Simulation summary

When ScPt2Zn2Ga2 intermetallic (space group R-3m) is calculated with DFT (r2SCAN), the energy of formation is -0.72 eV/atom. We ran DFT (r2SCAN) on Y4CrOS6 (space group Pmn21) and found that its electrons per atom (filled shells, S 3p) is 4.8 and its band centre from the valence band top (filled shells, S 3p) is -3.62 eV. We ran r²SCAN+rVV10 on the cesium beryllium neptunium telluride CsBeNpTe3 (space group P21/m) and found that its sizes of spin moments (with spin-orbit coupling, Np) is 3.67 μB. We ran DFT (r2SCAN) on Sc4RhPd2In intermetallic (space group R-3m) and found that its shear modulus is 33.3 GPa, its Young's modulus is 90.9 GPa, its Poisson ratio is 0.36, its density is 6.79 g/cm³, its hydrostatic bulk modulus is 111 GPa and its universal anisotropy index is 0.33. When the magnesium nickel cobalt oxide Mg30NiCoO32 (space group P4/mmm) is calculated with r²SCAN+U, the energy of formation is -2.94 eV/atom. When the thallium tin selenide Tl4SnSe3 (space group I4/mcm) is calculated with r²SCAN+rVV10 (remark: metallic, and in good metals electrons carry most of the heat), the bulk over shear modulus is 2.14, the longitudinal sound speed is 2.71 km/s, the transverse sound speed is 1.45 km/s, the mean sound speed is 1.62 km/s, the Debye temperature is 159 K and the minimum lattice thermal conductivity is 0.34 W/(m K). We ran DFT (r2SCAN) on NiRh5Pt4 (space group P4/mmm) and found that its Curie Weiss temperature is 201 K. We ran r²SCAN+U on the strontium vanadium oxide SrV6O11 (space group P21/m) and found that its mean electron mass is 5.00 m_e. When Sc2Pd2Zn3 intermetallic (space group C2/m) is calculated with DFT (r2SCAN), the volume is 16.8 Å³/atom. When Na2Mg(CO3)2 (space group R-3) is calculated with r²SCAN + spin-orbit coupling, the valence spin splitting is 0.00 meV, the valence spin splitting coefficient α is 0.00 eV Å, the conduction spin splitting is 0.00 meV and the conduction spin splitting coefficient α is 0.00 eV Å. When Ba3Zn2Sb2As2 (space group C2/m) is calculated with r²SCAN+rVV10, the sunlight absorbed by an opaque piece is 65 %, the daylight through a 10 nm film is 33 %, the width of hyperbolic range is 0.27 eV and the mean interband ε2 from 800 to 2500 nm is 1.8. When Ba2Zn2As3 (space group C2/m) is calculated with hybrid DFT (HSE06), the calculated least direct gap is 0.62 eV, the calculated band gap with spin-orbit coupling is 0.55 eV and the calculated least direct gap with spin-orbit coupling is 0.61 eV. We ran DFT (r2SCAN) on Li4Sc3USe8 (space group R-3m) and found that its states at Fermi level with spin-orbit coupling is 0.10 per eV per atom. We ran r²SCAN+rVV10 on the europium lutetium telluride EuLu2Te4 (space group P2/m) and found that its mean Bader charge (Eu) is 1.42 e, its mean Bader charge (Lu) is 1.81 e and its mean Bader charge (Te) is -1.26 e. When Cs2CoAt4 (space group P21/m) is calculated with r²SCAN+rVV10, the electrons per atom (filled shells, Cs 5p) is 6.0, the band centre from the valence band top (filled shells, Cs 5p) is -7.99 eV, the electrons per atom (filled shells, Co 3d) is 7.5, the band centre from the valence band top (filled shells, Co 3d) is -2.21 eV, the electrons per atom (filled shells, At 6p) is 5.5 and the band centre from the valence band top (filled shells, At 6p) is -1.47 eV. We ran DFT (r2SCAN) on Zr5Pd3 intermetallic (space group Pmmm) and found that its states at the Fermi level is 0.77 per eV per atom.